Computed values

| Compound | System | Method | Remark | Intrinsic barrier from the adsorbed state [eV] | Transition state energy with respect to the separated reactants [eV] | Reverse barrier height referenced to the adsorbed products [eV] |
|---|---|---|---|---|---|---|
| silylated alpha-cristobalite SiO2 (101) surface, 2.4 O-SiMe3 and 2.4 OH per square nanometer | etch step (*O)Si(CH3)3 + HCl(g) + H2O(g) → (*O)SiCl(CH3)2 + CH4(g) + H2O(g) (HCl replacing CH3, with H2O as the proton's relay), surface unit cell of 1.63 nm² | RPBE//r2SCAN+rVV10 | r2SCAN+rVV10 missed its lab check on barriers; a higher saddle may lie on the way | 2.54 | 2.02 | 2.88 |